Computed values

According to r²SCAN+rVV10, the etch step (*O)SiF3 + HF(g) + NH3(g) → *OH + NH3(g) + SiF4(g) (HF breaking the last Si-O back bond, with NH3 as the proton's relay; once the site has reacted with 1 HF) on amorphous SiO2 with a surface F coverage of 4.1 nm⁻² (initial coordination shell of the reacting Si: 3 F at 1.56, 1.57 and 1.57 Å plus 1 O at 1.61 Å, scissile bond 1.61 Å, supercell area 1.45 nm²) (remark: one patch of a glass that a learned potential made; one site of one small amorphous model; the saddle covers only a later part of the step; the surface is metastable, as it has a lower form; so low a frequency is only rough) has a lower bound on the imaginary frequency of the transition state of 105 cm-1.